DFT results

alpha-Al2O3 [R-3c], La on Al's site next to interstitial Cu, charge 0, spin 1/2, about C1 symmetry by hybrid DFT (HSE06) (remark: this charge is never the stable one) → net spin on all the Al atoms 0.23 electrons, net spin on all the Cu atoms 0.28 electrons, net spin on all the La atoms 0.08 electrons, net spin on all the O atoms 0.41 electrons
2H-AlN, (Zn_Al + V_N) complex, charge -1, spin 1/2, about Cs symmetry by r2SCAN on HSE06 geometries → net spin on all the Al atoms 0.62 electrons, net spin on all the N atoms 0.29 electrons, net spin on all the Zn atoms 0.08 electrons